Computed values

| crystal | symmetry | case | functional | remark | result |
|---|---|---|---|---|---|
| (100) orthorhombic MgPb4S4Se surface | Imm2 | 4.1 Å film | HSE06 | doubtful: it includes the strain energy of another functional's geometry | surface energy 0.2 J/m² |
| MgScTiS4 | Imma | neutral Sc-on-Mg antisite, 28-atom cell | PBEsol+DMFT | - | highest long-lived on-site d-electron moment in the paramagnetic (PM) phase 0.979 μ_B; largest instantaneous d-shell moment m_inst 1.617 μ_B |
| Ca2Pd3Sb | P63/mmc | (10-10) surface, 9.7 Å film | r²SCAN | - | WF 2.9 eV |
| MgHg2SeTe2 | Cm | (010) surface, 4.5 Å film | PET-MAD-S 1.6 (machine-learned potential) | - | surface energy 0.2 J/m² |
| Y5Ir4Ni | P4/mmm | (101) surface, 9.8 Å film | GGA-PBEsol | - | WF 3.7 eV |
| tetragonal PdNi2Sn | P4/mmm | - | r²SCAN | - | formation energy -0.2 eV atom⁻¹ |
| Si2S3Se | Cm | As substituting for S (site 2 of 3), 1 in 24 | HSE06+D3 | - | calculated largest eigenvalue gap in the neighborhood of the Fermi level 1.749 eV; calculated energy gap between occupied and unoccupied states 1.749 eV; total spin magnetic moment of the cell 1 μ_B; largest single-site spin moment (m_max) 0.374 μ_B |
| cubic Y2ZnAl | Fm-3m | Ag_Zn, 1 in 8 | HSE06 | - | substitution energy 0.2 eV |
| Ag3Cu | - | (110) film, about 8 Å thick ({100} on the underlying cubic axes), with Au for the outermost Ag | GGA-PBEsol | doubtful | electronic DOS in a window of about ±0.2 eV centered on the Fermi energy 0.336 states/eV per atom |
| In5P2As3 | Cm | neutral In vacancy (site 5 of 5), 30-atom cell | r²SCAN | - | average nearest-neighbor outward relaxation at the defect site -0.209 Å; displacement d_max of the most displaced host atom 0.303 Å |
| trigonal Mg2Pd4In3 | P-3m1 | Ni_Pd (14-fold site), 1 in 16 | HSE03 | - | electronic DOS in a window of about ±0.4 eV centered on the Fermi energy 0.308 states/eV per atom |
| Ni3AgAl4 | R3m | - | EAM (force field) | - | GH 31.35 GPa; E_Hill 83.42 GPa; elastic stiffness coefficient c11 142.7 GPa; elastic stiffness coefficient c12 71.18 GPa; elastic stiffness coefficient c13 57.43 GPa; elastic stiffness coefficient c33 98.91 GPa |
| (100) tetragonal Sr2As surface | I4/mmm | 9.5 Å film | PBEsol+D3(BJ) | - | WF 2.4 eV |
| tetragonal Sr2Ag3In4Sn | P-4m2 | Sn_In× (site 1 of 3), 30-atom cell, from the pure elements | HSE06 | doubtful: it includes the strain energy of another functional's geometry | formation energy -0.1 eV |
| orthorhombic InGa3AsSb3 | Pmm2 | V_Sb× (site 2 of 3), 32-atom cell, from the pure elements | PET-OMat-S (machine-learned potential) | doubtful | formation energy 1.8 eV |
| tetragonal Mg3Si2 | P4/mbm | As_Si, 1 in 16 | PET-MAD-S 1.6 (machine-learned potential) | - | substitution energy -0.8 eV |
| trigonal Hg3Zn5S6Se2 | P3m1 | Ga_Hg (site 3 of 3), 1 in 9 | GGA-PBEsol | - | substitution energy -0.3 eV |
| (010) monoclinic ordered Mg0.5Hg0.5S surface | Cm | 9.4 Å film | HISS | doubtful: the cell's symmetry or starting geometry may have kept it from a lower structure | calculated minimum vertical band gap 2.759 eV |
| monoclinic K2MgZrSe3S | Pm | - | PET-MAD-S 1.6 (machine-learned potential) | - | S-wave velocity of the polycrystalline material 2.674 km/s; elastic Debye temperature θD 300.6 K |
| tetragonal Si11C | P-4m2 | Cu_i×, 48-atom cell, Si-rich | GGA-PBEsol | - | formation energy 1.3 eV |
| cubic WAl12 | Im-3 | Ti_Al, 8.33% Ti | WC | - | electronic DOS in a window of about ±0.4 eV centered on the Fermi energy 0.501 states/eV per atom |
| trigonal Hf3Rh2In3 | P31m | Ga_In, 1 in 18 | HSE06 | - | substitution energy -0.2 eV |
| (10-10) hexagonal HfPtAl surface | P-62m | 12.3 Å film | r2SCAN+SOC | - | electronic DOS in a window of about ±0.2 eV centered on the Fermi energy 0.473 states/eV per atom |
| Cs3RbIr2Cl2Br10 | Pmm2 | - | PET-OMat-S (machine-learned potential) | - | bulk modulus 9 GPa |